YGe(111) (Cmcm) on top of CaO(100) (Fm-3m) by r2SCAN+rVV10 → shortest distance across 2.28 Å, interface dipole 2.05 eV
MgAg(110) (Pm-3m) on top of CdF2(110) (Fm-3m), lattice match 2 by r2SCAN+rVV10 → shortest distance across 1.89 Å, interface dipole 0.532 eV